Simulation summary

According to LDA on r²SCAN+rVV10 geometries, (001)-oriented polar orthorhombic Hf0.5Zr0.5O2 (space group Pca2_1) between short-circuited titanium-terminated TiN(111) electrodes (8 cation planes thick, ordered alloy, rock-salt TiN strained to fit the film, abrupt single-domain model, polarization counted from cubic fluorite, with 1/2 O removed for each outermost cation at its top interface, at the top electrode) (remark: the same calculation in r2SCAN+rVV10 missed its lab check; includes any change in the interface's bonding) has a change in the electron barrier on polarization switching (pointing away from the electrode minus toward it) of 0.57 eV.